First-principles data

Formula; Space group; Method; Enthalpy of formation [eV/atom]
YAu4Cu2; No. 139; PBEsol; -0.39